Computed values

crystal, system, functional, remark, 0 K thermochemical threshold energy [eV]
the gas-phase dissociative ionization e⁻ + CClI3 → CI3 + Cl⁺ + 2 e⁻, -, PBE0-D3(BJ)//ωB97X-D3(BJ), -, 15.68
the gas-phase dissociative ionization e⁻ + ReOF3 → ReF3⁺ + O + 2 e⁻, -, ωB97M-V//ωB97X-D3(BJ), not checked against measurements, 15.01
process GeF₂(OH)₂(g) + e⁻ → GeF(OH)₂(g) + F⁺(g) + 2e⁻, -, CCSD(T)//ωB97X-D3(BJ), not checked against measurements, 22.88
gas-phase dissociative ionization e⁻ + Si(O)MeCl → SiOCl⁺ + CH3 + 2 e⁻, -, CCSD(T)//ωB97X-D3(BJ), not checked against measurements, 12.91
gas-phase dissociative ionization e⁻ + Se(SiMe3)Cl → SeCl⁺ + SiMe3 + 2 e⁻, -, CCSD(T)//ωB97X-D3(BJ), not checked against measurements, 12.72
gas-phase ion-pair formation e⁻ + Cu(hfac)(vtms) → Cu(vtms)⁺ (rearranged) + hfac⁻ + e⁻, "hfac: hexafluoroacetylacetonato, vtms: vinyltrimethylsilane", B2GP-PLYP-D3(BJ)//ωB97X-D3(BJ), not checked against measurements, 6.74
"dissociative (e,2e) ionization of gas-phase RuCl₂(CO)₄ to CO⁺ and neutral RuCl₂(CO)₃", -, PBE0-D3(BJ)//ωB97X-D3(BJ), not checked against measurements, 15.18
gas-phase dissociative ionization e⁻ + IrCp(thf) → IrCp⁺ + THF + 2 e⁻, thf: tetrahydrofuran, ωB97M-V//ωB97X-D3(BJ), not checked against measurements; a ground state's spin is unsure, 7.61
gas-phase dissociative ionization e⁻ + InHMe2 → InMe2⁺ + H + 2 e⁻, -, r²SCAN-D4//ωB97X-D3(BJ), not checked against measurements, 8.78
process Zr(O)H(g) + e⁻ → ZrH(g) + O⁺(g) + 2e⁻, -, B2GP-PLYP-D3(BJ)//ωB97X-D3(BJ), not checked against measurements; a ground state's spin is unsure, 21.81
process GeH₂FCl(g) + e⁻ → GeHFCl(g) + H⁺(g) + 2e⁻, -, PBE0-D3(BJ)//ωB97X-D3(BJ), not checked against measurements, 16.97
gas-phase DEA reaction SiHFBrI + e⁻ → SiHFBr + I⁻, -, CCSD(T)//ωB97X-D3(BJ), not checked against measurements, 0.24
gas-phase DEA reaction AlCl(NCO) + e⁻ → Al(NCO) + Cl⁻, -, ωB97M-V//ωB97X-D3(BJ), not checked against measurements, -0.68
gas-phase dissociative electron attachment e⁻ + Hdmae → (CH3)2NCHCH2OH⁻ + H, parent molecule: 2-dimethylaminoethanol, r²SCAN-D4//ωB97X-D3(BJ), not checked against measurements, 3.52
ion-pair production in the gas phase (e + Ru(PF₃)₄ → Ru(PF₃)₃⁺ + PF₃⁻ + e), -, B2GP-PLYP-D3(BJ)//ωB97X-D3(BJ), not checked against measurements, 10.02
process PH₂F(g) + e⁻ → PH₂(g) + F⁺(g) + 2e⁻, -, CCSD(T)//ωB97X-D3(BJ), not checked against measurements, 22.03
gas-phase dissociative electron attachment e⁻ + GeMeF → GeMe⁻ + F, -, ωB97M-V//ωB97X-D3(BJ), not checked against measurements, 4.74
gas-phase dissociative electron attachment e⁻ + phenol → Ph + OH⁻, -, PBE0-D3(BJ)//ωB97X-D3(BJ), not checked against measurements, 3.10
gas-phase dissociative ionization e⁻ + GeHMeCl2 → GeHMeCl⁺ + Cl + 2 e⁻, -, r²SCAN-D4//ωB97X-D3(BJ), not checked against measurements, 11.63
gas-phase dissociative electron attachment e⁻ + WF6(NHMe2) → WF6⁻ + HNMe2, -, ωB97M-V//ωB97X-D3(BJ), not checked against measurements, -2.52
gas-phase dissociative electron attachment e⁻ + Mg(tBu)Cl → Mg(tBu) + Cl⁻, -, r²SCAN-D4//ωB97X-D3(BJ), not checked against measurements, 1.15
the gas-phase dissociative electron attachment e⁻ + SiHI2 → SiHI⁻ + I, -, CCSD(T)//ωB97X-D3(BJ), not checked against measurements, 0.33
the gas-phase dissociative ionization e⁻ + BMe2(OH2) → BMe2 + H2O⁺ + 2 e⁻, -, ωB97M-V//ωB97X-D3(BJ), not checked against measurements, 12.66
the gas-phase dissociative ionization e⁻ + Ir(CO)(PMe3) → Ir(CO)⁺ + PMe3 + 2 e⁻, -, PBE0-D3(BJ)//ωB97X-D3(BJ), not checked against measurements, 10.99
gas-phase electron-impact dissociative ionization e + AlH₂(OSiH₃) → AlH(OSiH₃)⁺ + H + 2e, -, ωB97M-V//ωB97X-D3(BJ), not checked against measurements, 10.51
gas-phase dissociative electron attachment e⁻ + AlMe2(CF3) → AlMe(CF3) + CH3⁻, -, ωB97M-V//ωB97X-D3(BJ), not checked against measurements, 3.61
the gas-phase dissociative electron attachment e⁻ + Zn(SiH3) → Zn + SiH3⁻, -, B2GP-PLYP-D3(BJ)//ωB97X-D3(BJ), not checked against measurements, -0.65
the gas-phase dissociative ionization e⁻ + CuCl(OH) → CuCl⁺ + OH + 2 e⁻, -, r²SCAN-D4//ωB97X-D3(BJ), not checked against measurements, 12.87
process MoSCl(g) + e⁻ → MoS(g) + Cl⁺(g) + 2e⁻, -, r²SCAN-D4//ωB97X-D3(BJ), not checked against measurements, 17.49
the gas-phase dissociative ionization e⁻ + SnH2(NH3) → SnH2⁺ (as loosely held pieces) + NH3 + 2 e⁻, -, PBE0-D3(BJ)//ωB97X-D3(BJ), not checked against measurements, 8.60
gas-phase dissociative ionization e⁻ + SiMe3(OPh) → SiMe3 + OPh⁺ + 2 e⁻, -, PBE0-D3(BJ)//ωB97X-D3(BJ), not checked against measurements, 12.81
dissociative electron attachment to gas-phase MoH₂F₄ yielding MoHF₄⁻ + H, -, r²SCAN-D4//ωB97X-D3(BJ), not checked against measurements, -1.17